First-principles data

rev-vdW-DF2 gives the reaction Ru(C2H5)Cp(CO)2* → RuCp(CO)2* + C2H5* on Ru(0001) precovered with 10.1 O per nm² (surface cell area 1.59 nm²) a TS Ru···C distance (bond cleavage) of 2.98 Å, a magnitude of the imaginary frequency at the transition state in the rigid-slab approximation of 42 cm-1, a net Bader charge of the adsorbate at the transition state of 0.64 e and a ΔZPE‡ (forward) of -0.02 eV.